Calculated properties

Within DFT (PBEsol), randomly placed Cu vacancies in Cu-Al compound CuAl (space group C2/m, no. 12) (6.0 per 100 lattice sites, or 12% of the Cu sites) is found to have a smallest nearest-neighbour separation between copper atoms of 2.47 Å, a shortest Cu–Al distance of 2.34 Å and a smallest nearest-neighbour separation between aluminum atoms of 2.67 Å.